Calculated properties

formula & symmetry & system & theory & density of states within about 0.4 eV of the Fermi level [states/eV per atom] \\
\hline
1T-TaS2 & - & point defect Ti_{Ta}, on 1 of 9 sublattice sites & r²SCAN & 0.453 \\
ZrHf5C3N3 & P3m1 & point defect Mo_{Hf} (site 3 of 5), on 1 of 15 sublattice sites & HSE & 0.177 \\